Calculated properties

formula  space group  method  lightness in the CIE L*a*b* color space  CIE a*  CIE 1976 b* coordinate  chroma (C*ab)
RhPt  Pmmn  r²SCAN  92  -1  3  3